Task: estimate the r²SCAN+rVV10 result for Sm(NH$_2$SO$_3$)$_3$·2H$_2$O [P$\bar{1}$].
Answer: nearest-neighbour H–O distance 0.97 Å, nearest-neighbour N–H distance 1.02 Å, nearest-neighbour S–O distance 1.45 Å and nearest-neighbour Sm–O distance 2.36 Å

Q: What does r²SCAN shifted to the HSE06 gap give for Al$_2$MoO$_4$(SeO$_3$)$_2$ [Pnma]?
A: The refractive index for 589 nm light polarised parallel to the a-axis is 1.88, the n$_b$(589 nm) is 2.06 and the n$_c$(589 nm) is 1.92.

Task: estimate the r2SCAN result for T2-MgAl2C2 [P-3m1].
Answer: calculated smallest direct band-gap energy E$_g$,dir 3.39 eV

Task: estimate the r2SCAN result for ScPdGe [P$\bar{6}$2m].
Answer: electric field gradient V$_{zz}$ at Sc 0.51 ×10²¹ V/m², asymmetry parameter of the electric field gradient at Sc 1, size of the Sc NMR quadrupolar coupling C$_Q$ 2.70 MHz and highest ν$_{NQR}$(Sc) 0.516 MHz

Q: What does r²SCAN+rVV10 give for KBa$_4$Bi$_3$O [I4/mcm]?
A: The shear modulus is 18.0 GPa, the Young's modulus E is 44.2 GPa, the Poisson coefficient is 0.23, the crystallographic density D$_x$ is 6.06 g/cc, the bulk modulus −V(∂P/∂V) is 27.0 GPa and the universal anisotropic index is 0.09.

Task: estimate the r2SCAN result for RbAgRe$_2$O$_8$ [C2/m].
Answer: electric field gradient V$_{zz}$ at Rb -4.74 ×10²¹ V/m², asymmetry parameter of the electric field gradient at Rb 0.76, size of the Rb NMR quadrupolar coupling C$_Q$ 15.3 MHz, highest ν$_{NQR}$(Rb) 8.36 MHz, electric field gradient V$_{zz}$ at Ag -7.38 ×10²¹ V/m² and asymmetry parameter of the electric field gradient at Ag 0.95

Task: estimate the r2SCAN result for ordered BaGa$_{2.5}$Al$_{1.5}$ [P$\bar{4}$m2].
Answer: ⟨q$_{Bader}$⟩(Ba) 1.19 e, ⟨q$_{Bader}$⟩(Ga) -0.57 e and ⟨q$_{Bader}$⟩(Al) 0.16 e

Task: estimate the r²SCAN+U shifted to the HSE06 gap result for NiTi$_4$(PO$_4$)$_6$ [R$\bar{3}$].
Answer: refractive index in the long-wavelength limit 1.83, ε$_∞$ 3.36, refractive index n (λ = 589 nm) 1.88, double refraction at long wavelengths 0.010, birefringence (λ = 589 nm) 0.014 and V-number 24

Task: estimate the r2SCAN result for HfNiRhIn [F-43m].
Answer: ⟨q$_{Bader}$⟩(Hf) 1.65 e, ⟨q$_{Bader}$⟩(Ni) -0.60 e, ⟨q$_{Bader}$⟩(Rh) -1.31 e and ⟨q$_{Bader}$⟩(In) 0.27 e

Task: estimate the r2SCAN result for Mg$_4$Ag$_3$Au$_2$ [C2/m].
Answer: optical absorption per unit volume of a small spherical particle in water between 400 and 700 nm 16 μm²/μm³ and optical absorption per unit volume of a small spherical particle in water between 700 and 1350 nm 2.0 μm²/μm³

Q: What does r2SCAN give for iron diboride [P6$_3$/mmc]?
A: The Fe 3d PDOS per atom integrated over occupied states is 6.8, the occupied Fe 3d band centre relative to E$_F$ is -2.82 eV, the B 2p PDOS per atom integrated over occupied states is 2.5 and the occupied B 2p band centre relative to E$_F$ is -5.37 eV.

Task: estimate the r2SCAN result for Cs3La3PuO8 [R-3m].
Answer: magnitude of the spin contribution to the plutonium magnetic moment in the presence of SOC 3.38 Bohr magnetons and total spin mag. moment incl. SO coupling 3.82 μB per formula unit

Q: What does r2SCAN give for Y2FeRh2Ir2B4 [Fmmm]?
A: The plasma frequency is 2.89 eV, the r.m.s. Fermi speed is 4.88 ×10⁵ m/s, the ρ$_{0λ}$ product is 29.8 ×10⁻¹⁶ Ω m², the lowest plasma frequency ω$_p$ is 2.80 eV, the plasma frequency along the direction where it is highest is 2.99 eV and the product of bulk resistivity and mean free path (ρ$_{0λ}$) along the optimal axis is 29.3 ×10⁻¹⁶ Ω m².

Task: estimate the r2SCAN result for AuCu3-type TmPt$_3$.
Answer: Tm 5d PDOS per atom integrated over occupied states 2.2, occupied Tm 5d band centre relative to E$_F$ -3.45 eV, Pt 5d PDOS per atom integrated over occupied states 9.0 and occupied Pt 5d band centre relative to E$_F$ -3.13 eV

Task: estimate the r2SCAN result for Rb$_3$Tl(SeO$_4$)$_2$ [P$\bar{3}$m1].
Answer: energy separation between the two highest valence bands 0.41 eV

Task: estimate the r²SCAN shifted to the HSE06 gap result for K2ZnPH [P21/m].
Answer: refractive index in the long-wavelength limit 2.23, ε$_∞$ 4.95, refractive index n (λ = 589 nm) 2.49, double refraction at long wavelengths 0.406, birefringence (λ = 589 nm) 0.605 and V-number 4.4

Q: What does r2SCAN give for Rb$_3$Li$_2$TiF$_9$ [P$\bar{3}$m1]?
A: The Rb 4p PDOS per atom integrated over occupied states is 6.0, the DOS-weighted average of E − E$_{VBM}$ over occupied Rb 4p states is -7.32 eV, the Ti 3d PDOS per atom integrated over occupied states is 1.8, the DOS-weighted average of E − E$_{VBM}$ over occupied Ti 3d states is -3.92 eV, the F 2p PDOS per atom integrated over occupied states is 5.7 and the DOS-weighted average of E − E$_{VBM}$ over occupied F 2p states is -2.08 eV.

Task: estimate the r2SCAN result for TaFe$_2$Al$_5$ [I4/mmm].
Answer: real part of the dielectric constant at a wavelength of 633 nm 5.4 and ε$_2$ at 633 nm 23

Q: What does r2SCAN give for Mn$_2$Pt$_9$Ag [P4/mmm]?
A: The volume dependence of the magnetic moment, ∂ln m/∂ln V is 0.47 and the bulk modulus −V(∂P/∂V) is 223 GPa.

Task: estimate the r²SCAN+rVV10 result for alpha-cesium chloride [Pm$\bar{3}$m].
Answer: electron effective mass m* 0.60 mₑ

Q: What does r²SCAN+rVV10 give for BaCaHgP2 [Cmc21]?
A: The V/N is 26.1 Å³ per atom.

Q: What does r²SCAN+U give for K$_3$Sc$_3$MoO$_8$ [C2/m]?
A: The hull distance is 29 meV atom⁻¹ and the crystallographic density D$_x$ is 3.66 g/cc.

Task: estimate the r²SCAN+rVV10 result for Sr$_5$In$_2$As$_6$ [Pbam].
Answer: m$_e$* (DOS) 0.57 mₑ, effective density of states in the conduction band at 300 K 1.1e+19 per cm³, energy separation to the next conduction band 0.00 eV, hole effective mass m$_h$* 0.52 mₑ, hole density-of-states effective mass 1.7 mₑ and hole effective density of states (Nv) at 300 K 5.6e+19 per cm³

Task: estimate the r2SCAN result for SrCdB$_2$O$_5$ [C2/c].
Answer: electron effective mass m* 0.50 mₑ